First-principles data

When the process Mo(NH2)Cl4(a) → Mo(HCl)(NH)Cl3(a) on a β-Mo2N(001) slab terminated by Mo/N is calculated with RPBE//rev-vdW-DF2, the activation barrier relative to the adsorbed reactant is 1.66 eV. We ran r2SCAN+rVV10//rev-vdW-DF2 on the reaction RhO(chd)* → Rh(chd)* + O* on Rh(111) (chd: 1,3-cyclohexadiene) (remark: the same calculation in rev-vdW-DF2 missed its lab check; the slab's lower magnetic state isn't used) and found that its activation barrier relative to the adsorbed reactant is 0.08 eV. When surface decomposition of Ru(CH2CHCHCH2)* to Ru* + CH2CHCHCH2* over Ru(10-11) is calculated with optB88-vdW//rev-vdW-DF2 (remark: the same calculation in rev-vdW-DF2 missed its lab check), the activation barrier relative to the adsorbed reactant is 0.38 eV. When CH3N(CH)CH2* → CH3N(CH)CH* + H* on Ir(111) is calculated with r2SCAN+rVV10//rev-vdW-DF2 (remark: the same calculation in rev-vdW-DF2 missed its lab check), the activation barrier relative to the adsorbed reactant is 0.52 eV. We ran r2SCAN+rVV10//rev-vdW-DF2 on the elementary step MoO2F2* → MoO2F* + F* on H-covered Mo(110) with 10.7 preadsorbed H atoms per nm² (A = 1.12 nm²) (remark: the same calculation in rev-vdW-DF2 missed its lab check on clean surfaces' barriers) and found that its activation barrier relative to the adsorbed reactant is 0.35 eV, its transition-state level on the energy profile, with the gas-phase reactant as zero is -3.68 eV and its ETS(covered) − ETS(clean), both relative to the gas phase is 0.43 eV. When SiClI2(ads) → SiI2(ads) + Cl(ads) on hexagonal MoSi2(10-11) (Si termination) is calculated with rev-vdW-DF2 (remark: this method missed its lab check; the surface itself rearranges), the activation barrier relative to the adsorbed reactant is 0.52 eV. When the elementary step WOI4* + * → WI4* + O* on tetragonal WSi2(112) with Si termination is calculated with RPBE//rev-vdW-DF2 (remark: the surface itself rearranges; only an estimate, as no saddle converged), the activation barrier relative to the adsorbed reactant is 1.11 eV and the transition-state level on the energy profile, with the gas-phase reactant as zero is -0.77 eV. We ran r2SCAN+rVV10//rev-vdW-DF2 on the reaction SiFI2* → SiI2* + F* on Si-terminated C54-TiSi2(111) (remark: the same calculation in rev-vdW-DF2 missed its lab check) and found that its activation barrier relative to the adsorbed reactant is 0.59 eV. When the reaction SiCl2CH3* → CH3* + SiCl2* on Si-terminated TiSi(210) (axes b < c < a) is calculated with RPBE//rev-vdW-DF2, the activation barrier relative to the adsorbed reactant is 1.34 eV. We ran r2SCAN+rVV10//rev-vdW-DF2 on C2H5* decomposition to CH3* + CH2* on an Si-terminated PtSi(011) slab with axes labelled so that b < a < c (remark: the same calculation in rev-vdW-DF2 missed its lab check) and found that its activation barrier relative to the adsorbed reactant is 2.66 eV. When the reaction Al(C2H5)2* → Al(C2H5)* + C2H5* on Al-terminated θ-CuAl2(001) is calculated with optB88-vdW//rev-vdW-DF2 (remark: the same calculation in rev-vdW-DF2 missed its lab check), the activation barrier relative to the adsorbed reactant is 0.06 eV. When the reaction TaCl* → Ta* + Cl* on N-terminated ε-TaN(10-11) is calculated with rev-vdW-DF2 (remark: this method missed its lab check), the activation barrier relative to the adsorbed reactant is 0.74 eV. When cleavage of hydrogen from surface-bound CH3CCH, with CH3CC and H both staying adsorbed, on CoSi2(111) terminated by silicon is calculated with r2SCAN+rVV10//rev-vdW-DF2 (remark: the same calculation in rev-vdW-DF2 missed its lab check; a much lower path may exist), the activation barrier relative to the adsorbed reactant is 1.72 eV and the transition-state level on the energy profile, with the gas-phase reactant as zero is -0.96 eV. We ran optB88-vdW//rev-vdW-DF2 on cleavage of fluorine from surface-bound CH3F, with CH3 and F both staying adsorbed, on Al3Ta(110) terminated by aluminum (remark: the same calculation in rev-vdW-DF2 missed its lab check) and found that its activation barrier relative to the adsorbed reactant is 0.41 eV and its transition-state level on the energy profile, with the gas-phase reactant as zero is 0.10 eV. We ran r2SCAN+rVV10//rev-vdW-DF2 on the reaction CH2C(C)CH* → CH2CC* + CH* on Al-terminated RuAl(100) precovered with 1.9 tmm per nm² (1.07 nm² cell, tmm: trimethylenemethane) (remark: the same calculation in rev-vdW-DF2 missed its lab check on clean surfaces' barriers; the barrier may be far too high, as the path may not begin at the reactant's lowest pose) and found that its activation barrier relative to the adsorbed reactant is 1.19 eV, its reverse activation barrier from the separately adsorbed products is 1.11 eV and its ETS(covered) − ETS(clean), both relative to the gas phase is -0.07 eV. We ran r2SCAN+rVV10//rev-vdW-DF2 on Hf(NH2)Cl2* → Hf(NH2)Cl* + Cl* on Hf/N-terminated HfN(100) (remark: the same calculation in rev-vdW-DF2 missed its lab check) and found that its activation barrier relative to the adsorbed reactant is 0.37 eV.